Calculated properties

Task: estimate the PBE0-D3(BJ)//ωB97X-D3(BJ) result for the gas-phase dissociation WH2F4 → WHF4 + H (remark: not checked against measurements).
Answer: bond dissociation energy at 0 K 2.06 eV

Q: What does ωB97M-V//ωB97X-D3(BJ) give for the gas-phase dissociation HfCpCl → HfCp + Cl (remark: not checked against measurements; a ground state's spin is unsure; spin-contaminated)?
A: The bond dissociation energy at 0 K is 5.50 eV.

Q: What does PBE0-D3(BJ)//ωB97X-D3(BJ) give for the reaction TiF(NH2)(g) → TiF(g) + NH2(g) (remark: not checked against measurements)?
A: The bond dissociation energy at 0 K is 3.91 eV.

Q: What does ωB97M-V//ωB97X-D3(BJ) give for the gas-phase dissociation SiMe3(dmp) → SiMe3 + dmp (dmp: 3-dimethylaminopropyl) (remark: not checked against measurements)?
A: The bond dissociation energy at 0 K is 3.90 eV.

Task: estimate the B2GP-PLYP-D3(BJ)//ωB97X-D3(BJ) result for the gas-phase dissociation ZrCl3(OEt) → ZrCl2(OEt) + Cl (remark: not checked against measurements).
Answer: bond dissociation energy at 0 K 5.05 eV

Q: What does CCSD(T)//ωB97X-D3(BJ) give for the gas-phase dissociation AlMe2(NH2) → AlMe(NH2) + CH3 (remark: not checked against measurements)?
A: The bond dissociation energy at 0 K is 3.58 eV.

Q: What does B2GP-PLYP-D3(BJ)//ωB97X-D3(BJ) give for the gas-phase dissociation InHCl → InH + Cl (remark: not checked against measurements)?
A: The bond dissociation energy at 0 K is 2.66 eV.

Task: estimate the CCSD(T)//ωB97X-D3(BJ) result for the splitting of a free CH3CF3 molecule into neutral CF3CH2 and H fragments (parent molecule: 1,1,1-trifluoroethane) (remark: not checked against measurements).
Answer: bond dissociation energy at 0 K 4.50 eV

Task: estimate the r2SCAN-D4//ωB97X-D3(BJ) result for the gas-phase dissociation MnF → Mn + F (remark: not checked against measurements).
Answer: bond dissociation energy at 0 K 5.17 eV

Task: estimate the ωB97M-V//ωB97X-D3(BJ) result for the gas-phase dissociation WO(OH) → WO + OH (remark: not checked against measurements; a ground state's spin is unsure).
Answer: bond dissociation energy at 0 K 4.77 eV

Q: What does ωB97M-V//ωB97X-D3(BJ) give for the splitting of a free GaCl3(C2H4) molecule into neutral GaCl2(C2H4) and Cl fragments (remark: not checked against measurements)?
A: The bond dissociation energy at 0 K is 4.16 eV.

Q: What does B2GP-PLYP-D3(BJ)//ωB97X-D3(BJ) give for the gas-phase dissociation GaMe(OH) → Ga(OH) + CH3 (remark: not checked against measurements)?
A: The bond dissociation energy at 0 K is 0.87 eV.

Task: estimate the ωB97M-V//ωB97X-D3(BJ) result for the reaction Fe(CO)(NO)2(g) → Fe(CO)(NO)(g) + NO(g) (remark: not checked against measurements; spin-contaminated).
Answer: bond dissociation energy at 0 K 1.82 eV

Task: estimate the r2SCAN-D4//ωB97X-D3(BJ) result for the gas-phase dissociation RuMe → Ru + CH3 (remark: not checked against measurements; an atom's spin-orbit lowering may be too small).
Answer: bond dissociation energy at 0 K 2.23 eV

Q: What does PBE0-D3(BJ)//ωB97X-D3(BJ) give for the splitting of a free HOCO molecule into neutral C(OH) and O fragments (parent molecule: hydroxyformyl radical) (remark: not checked against measurements)?
A: The bond dissociation energy at 0 K is 6.67 eV.

Q: What does B2GP-PLYP-D3(BJ)//ωB97X-D3(BJ) give for the gas-phase dissociation SeMeBr → SeMe + Br (remark: not checked against measurements)?
A: The bond dissociation energy at 0 K is 2.13 eV.